Ba4Zn2Bi3Sb (Cm)
functional: vdW-DF-cx
remark: doubtful: it includes the strain energy of another functional's geometry
energy of mixing from Ba2ZnBi2 and Ba2ZnSb2 in the Cmc21 structure: 0.014 meV/atom

Ba₂BiSbZn (Cmc2₁)
functional: vdW-DF-cx
remark: doubtful: it includes the strain energy of another functional's geometry
energy of mixing from Ba2ZnBi2 and Ba2ZnSb2 in the Cmc21 structure: -1.290 meV/atom